- InGa5Te3Se3 (space group Cm), free-standing 2D crystal, layer count 1: r²SCAN+D3(BJ)+SOC calculated Eg 1.79 eV
- Sr2GeNAs (space group P21/m), (010) surface, 3.9 Å film: DFT-LDA calculated Eg 0.64 eV
- BeZnTe2 (space group Pna21): PBEsol+U calculated Eg 2.00 eV
- yttrium fluoroselenide(101) (space group P4/nmm), slab thickness = 10.1 Å: HSE calculated Eg 2.61 eV
- Pt2AgCuAl4 (space group Pmm2): vdW-DF3-opt2 calculated Eg 0.00 eV
- Cd5S4Te(100) (space group I-4m2), slab thickness = 4.2 Å: HSE calculated Eg 2.29 eV; vs experimental value: CdS0.8Te0.2 (alloy, wurtzite, P63mc): optical gap 2.0 eV (film, direct allowed transition, optical transmission)
- Mg3Sc4Rh (space group P4/mmm), (110) surface, 9.2 Å film: HSE calculated Eg 0.00 eV
- Sr2Sb2Te(101) (space group I4/mmm), slab thickness = 12.5 Å: HSE calculated Eg 0.32 eV